According to GGA-PBEsol, orthorhombic Li₁₂As₂BiP (space group Imm2) (-2.4% uniaxial strain along [010]) (remark: doubtful) has a hole mass (harmonic mean over directions) of 0.405 m_e.